DFT results

r2SCAN predicts that TiCu4ZnIn2 (space group P4/mmm, #123) has a mean Bader charge (Ti) of 1.28 e, a mean Bader charge (Cu) of -0.41 e, a mean Bader charge (Zn) of 0.19 e and a mean Bader charge (In) of 0.08 e.

r2SCAN predicts that Th2Cr2C3 (space group C2/m, #12) has a mean Bader charge (Th) of 1.69 e, a mean Bader charge (Cr) of 0.99 e and a mean Bader charge (C) of -1.79 e.

r2SCAN+U predicts that MgTi3V5O16 (space group P1, #1) has a mean Bader charge (Mg) of 1.76 e, a mean Bader charge (Ti) of 2.32 e, a mean Bader charge (V) of 2.11 e and a mean Bader charge (O) of -1.21 e.

r2SCAN predicts that Sr2Ni3PdSn4 (space group P-4m2, #115) has a mean Bader charge (Sr) of 1.39 e, a mean Bader charge (Ni) of -0.56 e, a mean Bader charge (Pd) of -0.82 e and a mean Bader charge (Sn) of -0.07 e.

r2SCAN predicts that SrIrPtAl2 (space group P4/nmm, #129) has a mean Bader charge (Sr) of 1.41 e, a mean Bader charge (Ir) of -2.14 e, a mean Bader charge (Pt) of -3.00 e and a mean Bader charge (Al) of 1.87 e.

r2SCAN gives CrPd15In4 (space group P4/mmm, #123) a mean Bader charge (Cr) of 1.04 e, a mean Bader charge (Pd) of -0.30 e and a mean Bader charge (In) of 0.85 e.

r2SCAN gives La2PdCu3As4 (space group P-4m2, #115) a mean Bader charge (La) of 1.63 e, a mean Bader charge (Pd) of -0.45 e, a mean Bader charge (Cu) of 0.05 e and a mean Bader charge (As) of -0.74 e.

r2SCAN predicts that Mg2NiIrAs2 (space group Ibam, #72) has a mean Bader charge (Mg) of 1.63 e, a mean Bader charge (Ni) of -0.13 e, a mean Bader charge (Ir) of -1.05 e and a mean Bader charge (As) of -1.03 e.

r2SCAN predicts that HfZrSbAs (space group P63mc, #186) has a mean Bader charge (Hf) of 1.60 e, a mean Bader charge (Zr) of 1.54 e, a mean Bader charge (Sb) of -1.33 e and a mean Bader charge (As) of -1.81 e.

r2SCAN+rVV10 gives 2H-molybdenum(IV) selenide a mean Bader charge (Mo) of 1.06 e and a mean Bader charge (Se) of -0.53 e.

r2SCAN gives Zr3Au2Al7 (space group R-3m) a mean Bader charge (Zr) of 1.20 e, a mean Bader charge (Au) of -2.41 e and a mean Bader charge (Al) of 0.17 e.

r2SCAN+rVV10 predicts that ScPS4 (space group P21/c) has a mean Bader charge (Sc) of 1.87 e, a mean Bader charge (P) of 1.64 e and a mean Bader charge (S) of -0.88 e.

r2SCAN gives Mo6SbS8 (space group R-3, #148) a mean Bader charge (Mo) of 1.00 e, a mean Bader charge (Sb) of 1.19 e and a mean Bader charge (S) of -0.90 e.

r2SCAN+rVV10 predicts that Li4MgBr6 (space group Cc) has a mean Bader charge (Li) of 0.90 e, a mean Bader charge (Mg) of 1.69 e and a mean Bader charge (Br) of -0.88 e.

r2SCAN gives BaCa3Mg8 (space group R3m, #160) a mean Bader charge (Ba) of 0.87 e, a mean Bader charge (Ca) of 1.25 e and a mean Bader charge (Mg) of -0.58 e.

r2SCAN+rVV10 predicts that Sr5Si2I2 (space group Cmce, #64) has a mean Bader charge (Sr) of 1.33 e, a mean Bader charge (Si) of -2.39 e and a mean Bader charge (I) of -0.93 e.

r2SCAN+rVV10 gives C4H6DyFO6 (space group C2/m, #12) a mean Bader charge (Dy) of 2.34 e, a mean Bader charge (H) of 0.27 e, a mean Bader charge (C) of 1.10 e, a mean Bader charge (O) of -1.26 e and a mean Bader charge (F) of -0.80 e.

r2SCAN+rVV10 gives selenium disulphide (space group P1, #1) a mean Bader charge (Se) of 0.11 e and a mean Bader charge (S) of -0.06 e.

r2SCAN+rVV10 predicts that PdIrSe4 (space group P2/m, #10) has a mean Bader charge (Pd) of 0.26 e, a mean Bader charge (Ir) of 0.25 e and a mean Bader charge (Se) of -0.13 e.

r2SCAN predicts that copper diphosphide (space group Pna21, #33) has a mean Bader charge (Cu) of 0.31 e and a mean Bader charge (P) of -0.16 e.

r2SCAN+rVV10 predicts that Pb3SnTe4 (space group P4/mmm, #123) has a mean Bader charge (Pb) of 0.76 e, a mean Bader charge (Sn) of 0.71 e and a mean Bader charge (Te) of -0.75 e.

r2SCAN gives NaZnPO4 (space group I-4) a mean Bader charge (Na) of 0.90 e, a mean Bader charge (Zn) of 1.40 e, a mean Bader charge (P) of 3.87 e and a mean Bader charge (O) of -1.54 e.

r2SCAN predicts that W3Fe3N (space group Fd-3m, #227) has a mean Bader charge (W) of 0.61 e, a mean Bader charge (Fe) of -0.05 e and a mean Bader charge (N) of -1.69 e.

r2SCAN gives Sr2CaPt4Sn3 (space group P-4m2) a mean Bader charge (Sr) of 1.44 e, a mean Bader charge (Ca) of 1.32 e, a mean Bader charge (Pt) of -1.33 e and a mean Bader charge (Sn) of 0.37 e.